According to PET-OMAD-S (machine-learned potential), ordered Ga$_{0.8}$Al$_{0.2}$P in No. 119 has a formation energy of -0.43 eV atom⁻¹.
According to HSE06, Pb$_5$Sn$_3$Se$_8$ in No. 166 has a formation energy of -0.52 eV atom⁻¹.
At the WC level, Ta$_3$Mo$_2$Co in No. 123 (remark: doubtful: it includes the strain energy of another functional's geometry) shows a formation energy of -0.15 eV atom⁻¹.
At the PBEsol level, CsLiHgTe$_2$ in No. 67 shows a formation energy of -0.74 eV atom⁻¹.
At the r²SCAN level, Pb3ZnSn2Te6 in Amm2 shows a formation energy of -0.34 eV atom⁻¹.
According to PBEsol, La2NiGa3 in Pmm2 has a formation energy of -0.60 eV atom⁻¹.
According to r2SCAN+SOC, Ti$_3$IrPdIn$_3$ in No. 174 has a formation energy of -0.54 eV atom⁻¹.
According to r²SCAN, CaB2HfO6 in R-3c has a formation energy of -3.19 eV atom⁻¹.
According to r2SCAN+D4, Cs2Sb2SeTe3 in P1 (remark: doubtful: it includes the strain energy of another functional's geometry) has a formation energy of -0.65 eV atom⁻¹.
At the r2SCAN-L level, Ti4IrPt in P4/mmm shows a formation energy of -0.72 eV atom⁻¹.
At the r2SCAN+D4 level, ordered Cd$_{0.2}$Hg$_{0.8}$Se in No. 82 (remark: doubtful: it includes the strain energy of another functional's geometry) shows a formation energy of -0.33 eV atom⁻¹.
At the PBEsol level, ordered Mg$_{0.4}$Zn$_{0.6}$Te in No. 160 shows a formation energy of -0.55 eV atom⁻¹.
At the PBEsol level, Cd3Be2S4Se in R3m shows a formation energy of -0.66 eV atom⁻¹.
According to SCAN, SrTiNiAs$_2$ in No. 119 (remark: doubtful: it includes the strain energy of another functional's geometry) has a formation energy of -0.98 eV atom⁻¹.
At the MACE-MPA-0+D3(BJ) (machine-learned potential) level, Zn$_2$Sn$_3$O$_8$ in No. 12 shows a formation energy of -1.73 eV atom⁻¹.
At the PBEsol level, TiVAlN in P-6m2 shows a formation energy of -1.09 eV atom⁻¹.